compound & symmetry & system & method & remark & result \\
\hline
Cl$_4$MoO$_4$W & Pm, No. 6 & - & r²SCAN & doubtful: it includes the strain energy of another functional's geometry & formation energy -1.7 eV/atom \\
As$_4$Ga$_2$SiZn & I$\bar{4}$2m, No. 121 & -1% biaxial strain parallel to (100) & PET-OMAD-S (machine-learned potential) & - & elastic strain energy 1.477 meV per atom; mean biaxial stress (tension positive) -1.090 GPa \\